1. amorphous SiO₂ with 4.1 OH/nm², reaction O-H* + RuCpEt(CO)2 → O-Ru(C5H5)(CO)2* + C2H6 (RuCpEt(CO)2 = dicarbonyl(cyclopentadienyl)(ethyl)ruthenium) at a full inhibitor layer of bis(dimethylamino)dimethylsilane (bound by SiMe2(NMe2)2 + H* → SiC4H12N* + C2H7N; 2.1 per nm²), less one molecule per cell,, 1.45 nm² supercell, gas pressure 10 Pa: transition-state theory on r²SCAN+rVV10 (remark: not checked against measurements; one patch of a glass that a learned potential made; the reference layer relaxed to a lower form; the slab has a lower form; with estimated vibrations) lg(k_des/s⁻¹) for gaseous product desorption, T = 250 °C 12.6, log10 of the fraction of impinging molecules that react at 250 °C -16.3
2. TiN(111) with a full monolayer of O at the next-layer N lattice sites and 1/3 ML H bonded to O, reaction C5H13O3Si* + H2 → C5H14O3Si + H* at a full inhibitor layer of trimethoxy(propyl)silane (bound by Si(nPr)(OMe)3 + H* → SiC5H13O2* + CH4O; 1.8 per nm²), 1.62 nm² supercell, gas pressure 10 Pa: transition-state theory on r²SCAN+rVV10 (remark: this method missed its lab check on layers' densities and losses) lg(k_des/s⁻¹) for gaseous product desorption, T = 250 °C 8.5, log10 of the fraction of impinging molecules that react at 250 °C -26.4